First-principles data

r²SCAN gives Sc3Tl2NaF12 (No. 166) a me* of 1.20 m_e. r2SCAN+U gives CoIn2SnO6 (R3) a me* of 0.24 m_e. r²SCAN predicts that Zn2Ba2P2O (No. 12) has a me* of 0.34 m_e. r2SCAN+rVV10 gives HoCe2K3S6 (No. 12) a me* of 1.00 m_e. r2SCAN+U gives VZnO3 (No. 62) a me* of 1.10 m_e. r2SCAN+rVV10 predicts that RbBiZnS3 (P21/m) has a me* of 0.71 m_e. r²SCAN predicts that CaMgS2O8 (No. 164) has a me* of 0.76 m_e. r²SCAN predicts that NaRbGeO3 (No. 33) has a me* of 0.43 m_e.